{"compound": "In3PAs2", "space_group": "P3m1", "method": "GGA-PBEsol", "volume per atom [Å^3/atom]": 27.2}
{"compound": "Pd₃PtAl₃Ge", "space_group": "No. 146", "system": "-0.8% biaxial strain in the (0001) plane", "method": "PET-OMAD-S (machine-learned potential)", "E_strained − E_unstrained [meV atom⁻¹]": 1.434, "avg. in-plane stress (+ = tension) [GPa]": -2.001}
{"compound": "MgSnGe₂Sb₄", "space_group": "No. 8", "method": "GGA-PBE", "volume per atom [Å^3/atom]": 27.8}
{"compound": "ordered Hf₀.₅Zr₀.₅GeO₄", "space_group": "No. 6", "method": "SevenNet-0 (machine-learned potential)", "G_VRH [GPa]": 48.13, "Hill-averaged Young's modulus [GPa]": 123.8, "νH": 0.286, "polycrystalline P-wave velocity [km/s]": 5.005, "polycrystalline transverse sound velocity [km/s]": 2.739, "θD^el [K]": 400.4}